{"compound": "SnPd5Mg2Si2", "space_group": "No. 127", "method": "r2SCAN", "real part of the dielectric function at 633 nm": -9.3, "imaginary part of the relative permittivity at 633 nm": 15}
{"compound": "UCo3B2", "space_group": "P6/mmm", "method": "r2SCAN", "imaginary part of the dielectric constant due to interband transitions at 0.5 eV": 47, "imaginary part of the dielectric constant due to interband transitions at 0.75 eV": 41, "imaginary part of the dielectric constant due to interband transitions at 1 eV": 39, "imaginary part of the dielectric constant due to interband transitions at 1.25 eV": 39, "imaginary part of the dielectric constant due to interband transitions at 1.5 eV": 38, "imaginary part of the dielectric constant due to interband transitions at 2 eV": 26}
{"compound": "Cr2Tl2O7", "space_group": "No. 2", "method": "r2SCAN", "n(O 2p) per atom summed over filled states": 4.6, "centre of gravity of the occupied O 2p states with respect to the top of the valence band [eV]": -2.57}
{"compound": "C7H9BrClNO4", "space_group": "P-1", "method": "r²SCAN+rVV10", "effective mass of holes at 6° to the a-axis [m0]": 2.1, "hole effective mass m_h* at 7° from [010] [m0]": 7.7}